Simulation summary

* reconstructed OH-terminated amorphous InGaZnO₄ surface after OH-to-Br exchange at 1.7 nm⁻², recoil ejection of Br from the surface, PKA: Br with 1 Br–Ga bond to the surface, depth from topmost atom: 0.85 Å, E_PKA = 5.108 eV, direction: outward normal, cell: 1.16 nm², temperature: 0 K, one trajectory: r2SCAN molecular dynamics (remark: a learned potential made the glass) force pulling the Br back (at 14.8 fs) 1.90 eV/Å, force pulling the Br back (at 31.3 fs) 2.02 eV/Å, force pulling the Br back (at 49.3 fs) 1.75 eV/Å, force pulling the Br back (at 71.8 fs) 1.40 eV/Å, force pulling the Br back (at 98.8 fs) 1.01 eV/Å, force pulling the Br back (at 131.8 fs) 0.45 eV/Å